crystal; symmetry; system; method; remark; result
bare W(110); -; "surface W atom (bonded to 10 W, and to Cl of the adsorbate; level with the adsorbate-free surface's top heavy atom; one of 2 alike) beside the adsorbed product of the step TiCl4 → TiCl3* + Cl*, coverage 0.88 per nm²"; PBEsol ΔSCF on r²SCAN+rVV10 geometries; "its lab check passed, but had no case like this; the product may have lower forms"; "BE(W 4f7/2) relative to the Fermi edge with single-line experimental calibration 31.25 eV; XPS chemical shift of W 4f7/2 from the substrate component -0.14 eV"
molybdenite (molybdenum disulfide); P63/mmc; Cl_{S}-O_{S}, 2H polytype, at the measured lattice, charge 0, Cs symmetry, local vibrational mode: the 2nd highest of 3; r2SCAN; -; "ω_harm 506 1/cm; harmonic frequency ω with the defect oxygen atom labeled as ¹⁸O instead of ¹⁶O 482 1/cm"
bare (111)-oriented rhodium surface; -; "surface Rh atom (bonded to 9 Rh, and to N of the adsorbate; 0.1 Å above the adsorbate-free surface's top heavy atom) beside intact adsorbed HNEt2, coverage = 1.01/nm2"; RPBE ΔSCF on r²SCAN+rVV10 geometries; its lab check passed, but had no case like this; "BE(Rh 3d5/2) relative to the Fermi edge with single-line experimental calibration 307.11 eV; XPS chemical shift of Rh 3d5/2 from the substrate component -0.11 eV"
W_n (n = 4) on bare rutile-phase TiO2(110); -; lowest-energy geometry found, no chemical reaction with the support; PBEsol; "the same calculation in r2SCAN+rVV10 missed its lab check; rests on an intact structure that is metastable against reacting with the surface; depends on the slab's thickness"; "cluster binding energy per atom vs. separated adatoms on the surface (positive = bound) 1.79 eV; detachment energy of one atom to an isolated adatom 3.13 eV; ΔE of fission into supported clusters of size 2 and 2 3.29 eV"
m-HfO2(010) between two Mo(110) contacts (5.6 extra O/nm²); -; "Hf atom (bonded to 5 O at 1.99 to 2.41 Å and 1 Mo at 3.44 Å; 2.0 Å from the defect's centre; 2.6 Å into the monoclinic HfO2(010) from the electrode's outer plane) at an O vacancy (1.7 Å into the monoclinic HfO2(010) from the electrode's outer plane) in a stack"; r²SCAN ΔSCF; "atoms' shifts narrowly missed their lab check; one small model of the interface; without the defect, a final state screened by an electron from the metal, up to 1 eV under the poorly screened one; a final state screened by an electron from the metal, up to 1 eV under the poorly screened one; the frozen core made Hf's shifts 21% too large in test molecules"; Hf 4f binding energy shift with respect to the same atom without the defect -0.15 eV
SiH(NMe2)3 adsorbed on Ge(100)-(2×1), with one OH and one H on each dimer, and every OH on the same side of the row; -; adsorbed as the whole molecule, 0.78 per square nanometre; RPBE-D3//r²SCAN+rVV10; "not checked against measurements; at best metastable, as a reacted form is lower in r2SCAN+rVV10"; E_ads (negative for stable adsorption) -0.71 eV
β-Si3N4(0001) surface terminated with 6.0 NH2 and 6.0 NH per nm²; -; band of the antisymmetric deformation of CH3 bonded to O (4 modes per cell) at the reacting site after the step N-H* + SiPh(OMe)3 → N-SiPh(OMe)2* + MeOH, 1.5 nm² per periodic cell; r²SCAN+rVV10; "such values missed their lab check in r2SCAN+rVV10; the product may have lower forms"; "intensity-weighted harmonic frequency ΣI_iω_i/ΣI_i 1482 1/cm; harmonic wavenumber with deuterium substituted for hydrogen 1068 1/cm"
polar Pca2₁ Hf0.25Zr0.75O2 containing La on 6.25% of cation sites together with compensating O-site vacancies on 1.56% of O sites; -; cell and ions relaxed to zero stress, single Zr23Hf7La2O63 SQS cell; PBEsol; not checked against measurements; "a lattice parameter 5.279 angstrom; b-axis lattice constant 5.068 angstrom; lattice parameter c 5.109 angstrom"